{"formula": "cotunnite-type calcium fluoride", "case": "substitutional Ag impurity at the Ca site, substituted fraction x = 1/8", "xc": "PBE", "total magnetization of the cell [Bohr magnetons]": 1, "highest spin magnetic moment among all atomic sites [Bohr magnetons]": 0.545}
{"formula": "Ga2TeSe", "sg": "P3m1", "case": "substitutional As impurity at the Te site (site 2 of 2), substituted fraction x = 1/8", "xc": "PBE+D3(BJ)", "remark": "doubtful", "total magnetization of the cell [Bohr magnetons]": 0.187, "highest spin magnetic moment among all atomic sites [Bohr magnetons]": 0.023}
{"formula": "delafossite LaCuO2", "case": "substitutional P impurity at the O site, substituted fraction x = 1/16", "xc": "r²SCAN", "total magnetization of the cell [Bohr magnetons]": 1, "highest spin magnetic moment among all atomic sites [Bohr magnetons]": 0.211}
{"formula": "Ba2TiSnO6", "sg": "Pmm2", "case": "F substituting for O (site 5 of 5), 1 in 24", "xc": "PBE", "remark": "doubtful", "total magnetization of the cell [Bohr magnetons]": 0.407, "highest spin magnetic moment among all atomic sites [Bohr magnetons]": 0.105}
{"formula": "cubic potassium hexafluorosilicate", "sg": "Fm-3m", "case": "neutral F-site vacancy, 36-atom host supercell", "xc": "PBE+D3", "total magnetization of the cell [Bohr magnetons]": 1, "highest spin magnetic moment among all atomic sites [Bohr magnetons]": 0.754}
{"formula": "Al2GaN3", "sg": "P3m1", "case": "substitutional Cd impurity at the Al site (site 1 of 4), substituted fraction x = 1/16", "xc": "r2SCAN+rVV10", "total magnetization of the cell [Bohr magnetons]": 1, "highest spin magnetic moment among all atomic sites [Bohr magnetons]": 0.225}
{"formula": "Sc3Al2N5", "sg": "R-3m", "case": "substitutional Zn impurity at the Al site, dopant: Zn, 25%", "xc": "PBEsol", "remark": "doubtful: the moment doesn't fit the electron count, so bands are partly filled on this k-mesh", "total magnetization of the cell [Bohr magnetons]": 0.785, "highest spin magnetic moment among all atomic sites [Bohr magnetons]": 0.265}
{"formula": "CuPt-ordered AlGaAs2", "sg": "R3m", "case": "neutral Ga vacancy, 28-atom cell", "xc": "PBE", "remark": "doubtful: the moment doesn't fit the electron count, so bands are partly filled on this k-mesh", "total magnetization of the cell [Bohr magnetons]": 0.778, "highest spin magnetic moment among all atomic sites [Bohr magnetons]": 0.174}
{"formula": "InGaSSe", "sg": "P3m1", "case": "neutral In-site vacancy (next to 1 Ga and 3 S), 32-atom host supercell", "xc": "PBE+D3", "remark": "doubtful", "total magnetization of the cell [Bohr magnetons]": 0.295, "highest spin magnetic moment among all atomic sites [Bohr magnetons]": 0.087}
{"formula": "antifluorite Rb2Te", "sg": "Fm-3m", "case": "P substituting for Te, 1 in 8", "xc": "PBEsol", "total magnetization of the cell [Bohr magnetons]": 1, "highest spin magnetic moment among all atomic sites [Bohr magnetons]": 0.676}
{"formula": "AuBr", "sg": "P42/ncm", "case": "Se substituting for Br, under +1.2% of biaxial strain in the (001) plane, 1 in 16", "xc": "r²SCAN", "total magnetization of the cell [Bohr magnetons]": 0.938, "highest spin magnetic moment among all atomic sites [Bohr magnetons]": 0.375}
{"formula": "zinc-blende aluminum arsenide", "sg": "F-43m", "case": "neutral antisite Al on the As sublattice, 32-atom host supercell", "xc": "PBE", "total magnetization of the cell [Bohr magnetons]": 1.994, "highest spin magnetic moment among all atomic sites [Bohr magnetons]": 0.149}